{"compound": "Co5FeGa6", "space_group": "C2/m", "system": "substitutional Si on the Ga site (SiGa) (next to 6 Co and 2 Fe), sublattice concentration 1/12", "method": "WC", "density of states N(E) averaged over approximately EF ± 0.4 eV [states/eV per atom]": 0.569}
{"compound": "Ni3In7", "space_group": "Im-3m", "system": "Mg substituting for In (4-fold site), 1 in 28", "method": "PBEsol", "density of states N(E) averaged over approximately EF ± 0.4 eV [states/eV per atom]": 0.319}
{"compound": "TiSi2", "space_group": "P3212", "method": "r2SCAN+rVV10", "density of states N(E) averaged over approximately EF ± 0.4 eV [states/eV per atom]": 0.378}
{"compound": "Ag2Au10La", "space_group": "P-1", "system": "substitutional Pb on the Ag site (PbAg), sublattice concentration 1/4", "method": "r2SCAN", "density of states N(E) averaged over approximately EF ± 0.4 eV [states/eV per atom]": 0.325}
{"compound": "Ca2SnBiO6", "space_group": "R3", "system": "neutral H interstitial, 30-atom cell", "method": "r2SCAN+SOC", "density of states N(E) averaged over approximately EF ± 0.4 eV [states/eV per atom]": 0.060}
{"compound": "Al9BaPd2", "space_group": "P6/mmm", "system": "neutral Al-on-Pd antisite (AlPd), periodic cell with 24 atoms", "method": "r2SCAN", "density of states N(E) averaged over approximately EF ± 0.4 eV [states/eV per atom]": 0.387}
{"compound": "BCoMg", "space_group": "P4/nmm", "method": "r2SCAN+rVV10", "density of states N(E) averaged over approximately EF ± 0.4 eV [states/eV per atom]": 0.252}
{"compound": "Cu5Rh", "space_group": "Cmmm", "system": "neutral Rh vacancy (VRh), periodic cell with 36 atoms", "method": "r2SCAN", "density of states N(E) averaged over approximately EF ± 0.4 eV [states/eV per atom]": 0.469}
{"compound": "ordered Ta0.25Nb0.75Mo", "space_group": "Pmmm", "system": "neutral Mo vacancy (VMo) (next to 4 Nb and 4 Ta), periodic cell with 32 atoms", "method": "r2SCAN", "density of states N(E) averaged over approximately EF ± 0.4 eV [states/eV per atom]": 0.768}
{"compound": "HgPb2SnTe4", "space_group": "P2/m", "method": "v2-sregTM", "density of states N(E) averaged over approximately EF ± 0.4 eV [states/eV per atom]": 0.281}
{"compound": "Zr3V3C", "space_group": "Fd-3m", "system": "Sn substituting for V (site 2 of 2), 1 in 12", "method": "GAM", "density of states N(E) averaged over approximately EF ± 0.4 eV [states/eV per atom]": 1.356}
{"compound": "HfNi2Si3Ti2", "space_group": "Pm", "system": "neutral Hf-on-Ni antisite (HfNi) (3-fold site), periodic cell with 32 atoms", "method": "HSE06", "density of states N(E) averaged over approximately EF ± 0.4 eV [states/eV per atom]": 0.491}
{"compound": "CHf4N4Zr", "space_group": "I4mm", "system": "neutral C vacancy (VC), periodic cell with 50 atoms", "method": "r2SCAN", "density of states N(E) averaged over approximately EF ± 0.4 eV [states/eV per atom]": 0.276}
{"compound": "Co2HfSc", "space_group": "P4/mmm", "system": "neutral Hf-on-Co antisite (HfCo), periodic cell with 32 atoms", "method": "r2SCAN+rVV10", "density of states N(E) averaged over approximately EF ± 0.4 eV [states/eV per atom]": 0.454, "spin polarisation of the electronic states near the Fermi level [%]": 49.52, "M_tot per cell [Bohr magnetons]": 10.18, "maximum atom-resolved spin moment [Bohr magnetons]": 1.233}
{"compound": "Cu6O8Sn", "space_group": "Fm-3m", "system": "neutral Cu vacancy (VCu), periodic cell with 30 atoms", "method": "HSE06", "density of states N(E) averaged over approximately EF ± 0.4 eV [states/eV per atom]": 0.311}
{"compound": "Hf2N3V", "space_group": "P-3m1", "system": "neutral N vacancy (Vac(N)) (next to 6 Hf), periodic cell with 24 atoms", "method": "r2SCAN", "density of states N(E) averaged over approximately EF ± 0.4 eV [states/eV per atom]": 0.479, "spin polarisation of the electronic states near the Fermi level [%]": 48.93, "M_tot per cell [Bohr magnetons]": 7.738, "maximum atom-resolved spin moment [Bohr magnetons]": 1.812}